First-principles data

amorphous InGaZnO4 (cooled at 3 K/ps), O atom (bonded to 2 Ga and 2 Zn; 3.62 Å from the defect) at interstitial H (charge +1; as a hydroxyl; nearest metals Zn at 2.4 Å, In at 2.7 Å, Zn at 2.9 Å, Ga at 3.0 Å and Zn at 3.0 Å) / HSE06 on r²SCAN geometries (remark: such values missed their lab check; a learned potential made the glass; includes a lasting rearrangement of the glass) / ¹⁷O QCC (C_Q): 4.86 MHz